| crystal | space group | functional | calculated direct band gap [eV] |
|---|---|---|---|
| Cs2TlCl3 | Immm | r2SCAN meta-GGA | 4.540 |
| ordered CuHgScTe₀.₅S₂.₅ | No. 1 | r²SCAN+D3(BJ)+SOC | 0.929 |
| CdZn₂S₂Se | No. 36 | HSE06 hybrid DFT | 2.617 |
| Ca2Al2O5 | Ima2 | r2SCAN meta-GGA | 4.343 |